DFT results

When B4MoY (space group Pbam, orthorhombic) is calculated with HSE06, the calculated direct band gap is 0.64 eV. When it is measured, the band gap is 0.28 eV (resistivity vs temperature). We ran HSE06 on Al5O3N3 (space group Pmm2) and found that its calculated direct band gap is 5.18 eV.